Crystal & Case & Theory & Remark & Work function with the adsorbate present [eV] \\
\hline
clean Ir(111) & intact adsorbed Ru(EtCp)2, adsorption density 0.98 nm⁻² & r2SCAN on r2SCAN+rVV10 geometries & partly dissociated, with a bond stretched by over 18%; at best metastable, as a reacted form is lower & 3.35 \\
bare Mo(110) & reacted HexSH (split into C6H13S (on Mo) and H (on Mo)), coverage 0.89 per nm² & r2SCAN on r2SCAN+rVV10 geometries & other products may be lower & 3.63 \\
bare Ru(0001) & adsorbed product of the step Cu(acac)2 → Cu(acac)* + acac*, coverage 0.99 per nm² & r2SCAN on r2SCAN+rVV10 geometries & the product may have lower forms & 3.48 \\